Computed values

trigonal CsK2ScP2O8 in P-3m1, trigonal (-1.2% uniaxial strain along [11-20]) was studied in HSE06, where its theoretical minimum vertical band gap equals 6.380 eV, its strain energy equals 0.862 meV/atom and its σ_uniaxial (tensile > 0) equals -1.525 GPa. trigonal Ba3OS2 in P-3m1, trigonal was studied in r2SCAN0, where its theoretical minimum vertical band gap equals 4.100 eV. Within HSE06, In2Ga2PAs3 in R3m (+2% biaxial strain in the (10-10) plane) is found to have a theoretical minimum vertical band gap of 0.293 eV. triclinic ordered Al0.75Ga0.25O in P1, triclinic (+1.2% uniaxial strain along [001]) was studied in HSE06, where its theoretical minimum vertical band gap equals 3.679 eV. trigonal CaH2CdO2Cl2 in P3m1, trigonal was studied in DD-RSH-CAM, where its theoretical minimum vertical band gap equals 6.744 eV. monoclinic HfSe3 in P2_1/m, monoclinic was studied in OFR2, where its theoretical minimum vertical band gap equals 0.699 eV. Within HSE06, orthorhombic B2S3 in Cmc2_1, orthorhombic (+1% uniaxial strain along [100]) is found to have a theoretical minimum vertical band gap of 3.073 eV. trigonal Ba5Ta4O15 in P-3m1, trigonal (+3% biaxial strain in the (0001) plane) was studied in r2SCAN+SOC, where its theoretical minimum vertical band gap equals 3.367 eV. Within LDA, Sn2Ge2Se3Te in Pm (+4.5% uniaxial strain along [010]) is found to have a theoretical minimum vertical band gap of 0.576 eV. tetragonal Fr2CdH4 in I4/mmm, tetragonal (+3.6% shear strain between [001] and [110]) was studied in HSE06, where its theoretical minimum vertical band gap equals 2.586 eV, its strain energy equals 0.487 meV/atom and its shear stress τ equals 0.206 GPa. Within B1WC, In6PAs5 in C222 is found to have a theoretical minimum vertical band gap of 0.387 eV. tetragonal Ag2BiGaSe4 in I-4, tetragonal was studied in PBE0, where its theoretical minimum vertical band gap equals 2.842 eV. Within HSE06, trigonal Cd2OS in P3m1, trigonal is found to have a theoretical minimum vertical band gap of 0.586 eV. Within HSE06, zinc blende BeS (-2% uniaxial strain along [110]) is found to have a theoretical minimum vertical band gap of 6.688 eV. Within mBEEF, tetragonal K2CdSnS4 in I-4, tetragonal (at 1 GPa) is found to have a theoretical minimum vertical band gap of 2.578 eV. Within HSE06, rhombohedral SrBi2Sc2O7 in R32, rhombohedral is found to have a theoretical minimum vertical band gap of 4.932 eV.